an O vacancy in amorphous In-Sn-Zn oxide (In:Sn:Zn = 3:1:2) by DD-PBE0 (remark: a learned potential made the glass; not checked against measurements; some of its traps are shallow in r2SCAN, and may ionise in a larger cell; leaves out sites that trap nothing; at some sites another trap is over 1 eV lower) -> standard deviation over sites of the transition level (+2/0) 0.25 eV, standard deviation over sites of the transition level (+2/0, after any downhill hop at each charge) 0.28 eV, standard deviation over sites of the transition level (+2/0, with both charges kept at one site) 0.24 eV